Simulation summary

an isolated pair of neutral Si and Xe atoms (lowest electronic state found, relative to the separate atoms) was studied in scalar-relativistic PBE0 (remark: not checked against measurements), where its interaction potential at an internuclear distance of 0.6 Å equals 839.6 eV, its interaction potential at an internuclear distance of 0.7 Å equals 513.5 eV, its interaction potential at an internuclear distance of 0.8 Å equals 322.1 eV, its interaction potential at an internuclear distance of 0.9 Å equals 211.8 eV, its interaction potential at an internuclear distance of 1 Å equals 145.2 eV and its interaction potential at an internuclear distance of 1.1 Å equals 102.2 eV.

Within scalar-relativistic ωB97M-V, an isolated system of one neutral scandium atom and one neutral yttrium atom (state: lowest found, energy reference: free atoms) (remark: not checked against measurements) is found to have an interaction potential at an internuclear distance of 1.2 Å of 56.82 eV, an interaction potential at an internuclear distance of 1.3 Å of 37.92 eV, an interaction potential at an internuclear distance of 1.4 Å of 25.32 eV, an interaction potential at an internuclear distance of 1.5 Å of 16.82 eV, an interaction potential at an internuclear distance of 1.6 Å of 10.91 eV and an interaction potential at an internuclear distance of 1.8 Å of 4.064 eV.

an isolated system of one neutral neon atom and one neutral gold atom (state: lowest found, energy reference: free atoms) was studied in scalar-relativistic PBE0 (remark: not checked against measurements), where its interaction potential at an internuclear distance of 2 Å equals 1.393 eV, its interaction potential at an internuclear distance of 2.2 Å equals 0.691 eV, its interaction potential at an internuclear distance of 2.4 Å equals 0.344 eV, its interaction potential at an internuclear distance of 2.6 Å equals 0.168 eV and its interaction potential at an internuclear distance of 2.8 Å equals 0.078 eV.

an isolated pair of neutral Cl and Y atoms (lowest electronic state found, relative to the separate atoms) was studied in scalar-relativistic ωB97M-V (remark: not checked against measurements), where its interaction potential at an internuclear distance of 0.2 Å equals 11983.5 eV, its interaction potential at an internuclear distance of 0.25 Å equals 7331.9 eV, its interaction potential at an internuclear distance of 0.3 Å equals 4795.5 eV, its interaction potential at an internuclear distance of 0.35 Å equals 3328.0 eV, its interaction potential at an internuclear distance of 0.4 Å equals 2401.0 eV and its interaction potential at an internuclear distance of 0.45 Å equals 1719.1 eV.